First-principles data

gas-phase reaction MoCp2 + Si(OH)2(OSiH3)2 → MoH(OSi(OH)(OSiH3)2)Cp2, second reactant: a molecular model of a geminal silanol; surface modeled: silica
functional: PW6B95-D3(BJ)//ωB97X-D3(BJ)
remark: not checked against measurements
singlet TS enthalpy relative to isolated reactants (T = 298 K): 10.7 kJ mol⁻¹

gas-phase oxidative addition of Si2H6 to IrCl3 to form Ir(SiH3)2Cl3
functional: PBE0-D3(BJ)//ωB97X-D3(BJ)
remark: the same calculation in ωB97M-V missed its lab check on activation energies; strong spin-orbit coupling is left out
enthalpy barrier at 298 K with respect to the free reactants on the triplet potential energy surface: -130.9 kJ mol⁻¹

gas-phase oxidative addition of CH3CH2I to RuCl2(CO)2 to form Ru(C2H5)Cl2I(CO)2
functional: PBE0-D3(BJ)//ωB97X-D3(BJ)
remark: the same calculation in ωB97M-V missed its lab check on activation energies; backside and radical paths weren't searched
singlet TS enthalpy relative to isolated reactants (T = 298 K): 33.6 kJ mol⁻¹

gas-phase reaction MoF<sub>5</sub> + CH<sub>3</sub>OH → Mo(CH<sub>3</sub>O)F<sub>4</sub> + HF
functional: PW6B95-D3(BJ)//ωB97X-D3(BJ)
remark: the same calculation in ωB97M-V missed its lab check on activation energies
enthalpy barrier at 298 K with respect to the free reactants on the doublet potential energy surface: -20.7 kJ mol⁻¹